Computed values

Formula	Space group	System	Theory	Remark	Result	measured
3R-copper indium oxide	-	(11-20) facet, film thickness 5.0 Å	r²SCAN	-	surface energy 1.12 J/m²	-
BiScSTe2	R3m, rhombohedral	neutral missing Bi atom (site 1 of 2), 30-atom supercell, elemental reference states	PBE+D3(BJ)	-	formation energy 1.38 eV	-
InAlNSb	P3m1, trigonal	(11-20) facet, film thickness 3.9 Å	GGA-PBEsol	-	mean distance to the nearest neighbour 2.065 Å; distance between the film's outermost nuclei 3.288 Å; shortest distance between two atoms 1.785 Å	-
Na3As-type Rb3As	P63/mmc	(0001) surface, 5.4 Å film	DFT-LDA	doubtful: the gap is so narrow that the bands may be crossed or inverted	calculated band gap 0.05 eV	-
rock salt cesium chloride	Fm-3m, cubic	(001) facet, film thickness 6.9 Å	GGA-PBEsol	-	mean distance to the nearest neighbour 3.359 Å; distance between the film's outermost nuclei 3.407 Å; shortest distance between two atoms 3.359 Å	-
HfIr3CoRh2As4	Pm, monoclinic	-	WC	doubtful: it includes the strain energy of another functional's geometry	formation energy -0.32 eV per atom	-
hafnium zirconium titanium nitride (HfZrTiN3)	Imm2, orthorhombic	(010) facet, film thickness 8.9 Å	GGA-PBE	doubtful: it includes the strain energy of another functional's geometry	surface energy 1.38 J/m²	-
InGaZnO4 (IGZO)	R3m, rhombohedral	Cd atom occupying a Ga lattice site, substituted fraction x = 1/4	PBE+D3(BJ)	doubtful: it includes the strain energy of another functional's geometry	substitution energy 3.61 eV	-
InBSb2	P-4m2	-	WC	-	density of states within about 0.4 eV of the Fermi level 0.179 states/eV per atom	-
PtPdSe2S2	P2_1/c, monoclinic	(001) facet, film thickness 5.6 Å	GGA-PBEsol	-	ionization energy 5.21 eV	-
rock salt niobium monocarbide	-	(001) facet, film thickness 4.4 Å	r²SCAN	-	surface energy 1.64 J/m²	NbC (Fm-3m): mean surface energy 2.35 J/m²
WSeTe	P-3m1	sheet, 1 layer	GLLB-SC	-	hole mass (harmonic mean over directions) 0.499 m_e	-
Sr	Fm-3m	(001) surface, 9.0 Å film	r2SCAN+D3(BJ)	doubtful: it includes the strain energy of another functional's geometry	surface energy 0.40 J/m²	-
CaHfIrZn	F-43m	(110) surface, 7.0 Å film	RPBE	-	work function 2.55 eV	-
MgTa2O6	P42/mnm	(001) surface, 18.4 Å film	GGA-PBE	-	ionization energy 7.30 eV	-
cobalt ruthenium silicide (Co3RuSi8)	Pm-3m, cubic	-	GGA-PBEsol	-	lattice constant a 5.406 Å; density 5.283 g/cm³; mean distance to the nearest neighbour 2.326 Å; mean distance from Ru to its 8 nearest neighbours 2.413 Å	-